GaIrTeO6 (P42nm), temperature: 300 by r2SCAN meta-GGA => share of the heat-carrying phonons' scattering that is by four-phonon collisions at 300 K by the Boltzmann equation in r2SCAN 6.4 %, free path beyond which half of the heat is carried at 300 K by the Boltzmann equation in r2SCAN 74.4 nm
Ba<sub>7</sub>Sn<sub>4</sub>Sb<sub>3</sub>O<sub>21</sub> (No. 166) by r2SCAN+rVV10, from the optical spectrum => plasma energy of the free electrons 3.16 eV
BaSr<sub>2</sub>O<sub>2</sub>(O<sub>2</sub>) (No. 139) by HSE06 hybrid DFT => calculated least direct gap 3.47 eV, density 5.20 g/cm³, energy above competing phases 49 meV/atom
NaCl-type LaTe by r2SCAN+rVV10 => ratio of the second-greatest to the greatest of the three principal plasma energies 1, share of sunlight that a flat surface absorbs 52 %, transmittance of daylight through a film 10 nm thick 72 %, plasmonic quality −ε1/ε2 at 633 nm 0.00, reflectance at 633 nm 28 %, contrast of the reflectance between polarisations at 633 nm 0 points
Sc<sub>4</sub>AlB<sub>6</sub> (010) (No. 65) by r2SCAN meta-GGA => surface energy 1.58 J/m²
CsNa<sub>3</sub>Ga<sub>4</sub>Sb<sub>16</sub> (No. 6), temperature: 600, bands: hse06, carriers: electrons, doping: 19 by phonons at Γ and the response to a field (r2SCAN+rVV10) => static permittivity, as AMSET was given it 17.9, polar phonon's effective energy 12 meV
Li<sub>2</sub>TiO<sub>2</sub> (No. 156) by r2SCAN meta-GGA => bulk modulus 68 GPa
La4Bi2Sb (I-42d), (213) surface by DFT (PBEsol) => surface energy 0.91 J/m²
ThOs<sub>4</sub>Sb<sub>12</sub> (301) (No. 204) by r2SCAN meta-GGA (remark: may be polar) => surface energy 1.19 J/m²
Ca<sub>2</sub>Nd<sub>2</sub>TeSe<sub>3</sub> (No. 139) by r2SCAN meta-GGA => shear modulus 36 GPa, Young's modulus 90 GPa
Cs28HgZn7P14 (R3) by HSE06 hybrid DFT => magnetic moment 0.00 μB per atom
UWO6 (P21) by r2SCAN+U => calculated least direct gap 2.28 eV